Calculated properties

Formula, Symmetry, Method, Remark, Energy of mixing from TaMoSe4 and NbMoSe4 in the C2/m structure [meV/atom]
TaNbMo2Se8, Cm, MS-B86bl, doubtful: it includes the strain energy of another functional's geometry, -0.123